## Li₂Ag₃ (I4/mmm)
r2SCAN meta-GGA results
formation energy: -0.13 eV/atom

## Ti₂B₂C (P6₃/mmc)
DFT (PBEsol) results
formation energy: -1.03 eV/atom

## PdTe₅ (P3̄m1)
r2SCAN+rVV10 results
formation energy: -0.12 eV/atom

## Cu₂ZnTiS₄ (I4̄2m)
HSEsol results
formation energy: -0.90 eV/atom

## ZrNbWO₆(AsO₄) (P4₂)
r2SCAN+rVV10 results
formation energy: -2.46 eV/atom

## NaLi₃Ag₂Sb₂ (P4̄m2)
r2SCAN+rVV10 results
formation energy: -0.46 eV/atom

## La3CBr6 (P-1)
r2SCAN meta-GGA results
formation energy: -1.97 eV/atom

## Cs₂CdSnTe₄ (C2/c)
HSE06 hybrid DFT results
formation energy: -0.79 eV/atom

## HfPo₇O₁₆ (C2/c)
r2SCAN meta-GGA results
formation energy: -1.41 eV/atom

## Zn3GaAsS3 (Pmm2)
r2SCAN+rVV10 results
formation energy: -0.79 eV/atom

## InS (P-3m1)
r2SCAN+rVV10 results
formation energy: -0.69 eV/atom
lab value: InS (Pnnm): formation enthalpy -33.6 kcal/mol (298 K, combustion calorimetry)

## CeHf₇O₁₆ (P1̄)
HSE06 hybrid DFT results
formation energy: -3.59 eV/atom

## TlPbTa2O5F3 (P21/c)
r2SCAN meta-GGA results
formation energy: -2.73 eV/atom

## Sc₂TiNb₂In (P4/mmm)
DFT (PBEsol) results
formation energy: -0.10 eV/atom

## In₅AsSe₆ (C2)
r2SCAN+rVV10 results
formation energy: -0.61 eV/atom

## Nb4Fe5Sb4 (P-43m)
r2SCAN meta-GGA results
formation energy: -0.10 eV/atom